Computed values

r²SCAN predicts that the barium strontium titanium oxide BaSr2Ti3O9 (P-3m1) has an effective mass of electrons of 0.61 mₑ.
GGA-PBE gives Y4HfZrO10 (Amm2) (+1.5% biaxial strain in the (100) plane) an effective mass of electrons of 0.54 mₑ.
GGA-PBE gives InGaAlN3 (Cm) an effective mass of electrons of 0.15 mₑ.
GGA-PBEsol gives a sheet of SnCdS2 (on the lattice of SnCdSe2) an effective mass of electrons of 0.38 mₑ.
LDA predicts that ScB7N8 (Amm2) has an effective mass of electrons of 1.24 mₑ.
GGA-PBE gives AgVO3 (Fd-3m) (on the lattice of AgTaO3) an effective mass of electrons of 0.43 mₑ.
LDA gives K2SbNbO6 (Pmm2) (-3% biaxial strain in the (100) plane, other dimensions held) an effective mass of electrons of 0.25 mₑ.
r²SCAN gives GaAlN2 (P3m1) (+1.5% biaxial strain in the (0001) plane) an effective mass of electrons of 0.24 mₑ.
GGA-PBE predicts that GeZr2TiO8 (C2/m) has an effective mass of electrons of 0.71 mₑ.
LDA gives SnSi4C5 (R3m) an effective mass of electrons of 0.40 mₑ.
LDA gives α-disodium disulfide (P-62m) an effective mass of electrons of 0.37 mₑ.
GGA-PBE predicts that the lead magnesium iron hydride PbMgFeH6 (F-43m) (pressurized to 8 GPa) has an effective mass of electrons of 0.74 mₑ.
GGA-PBEsol predicts that Al3AsSb2 (Cc) (remark: doubtful) has an effective mass of electrons of 0.33 mₑ.
GGA-PBE predicts that InGaScAlO6 (Cm) (+1.5% biaxial strain in the (001) plane, other dimensions held) has an effective mass of electrons of 0.33 mₑ.
GGA-PBEsol gives Ba2ZnWO6 (Fm-3m) (+2.4% uniaxial strain along [110]) an effective mass of electrons of 1.41 mₑ.
GGA-PBEsol predicts that lanthanum orthoniobate (LaNbO4) (P-4m2) (remark: doubtful) has an effective mass of electrons of 0.65 mₑ.